First-principles data

rSCAN run on RbLiZnTeS in C2221 (remark: doubtful: it includes the strain energy of another functional's geometry) finished: energy of mixing from RbLiZnTe2 and RbLiZnS2 in the I-4m2 structure = 26.36 meV/atom
r2SCAN run on Rb2Li2Zn2Te3S in C2 finished: energy of mixing from RbLiZnTe2 and RbLiZnS2 in the I-4m2 structure = 21.03 meV/atom